monoclinic hafnium(IV) oxide, C$_{O}$-La$_{Hf}$ complex, at the O site with 3 Hf neighbors (average distance 2.08 Å), spin moment 1 μB in the +2 charge state and 2 μB in the +1 charge state, with the +2 charge state in a metastable structure by HSE06 + one-dimensional multiphonon theory (remark: it has rearranged away from the named sites; one charge is never the lowest (negative U); the host also self-traps holes; from an extrapolated curve; other routes probably dominate; such values missed their lab check badly, and real capture can be far faster) -> hole trapping cross-section at 300 K, direct multiphonon mechanism, trap charge +1 before capture 1.5e-22 cm², hole trapping cross-section at 150 K, direct multiphonon mechanism, trap charge +1 before capture 5.6e-24 cm², hole trapping cross-section at 450 K, direct multiphonon mechanism, trap charge +1 before capture 1.2e-21 cm², direct multiphonon hole capture coefficient at 300 K for the defect in charge state +1 1e-15 cm³/s, E$_a$ of the hole-capture cross-section σ$_p$(T) around 300 K (initial charge state q = +1) 0.13 eV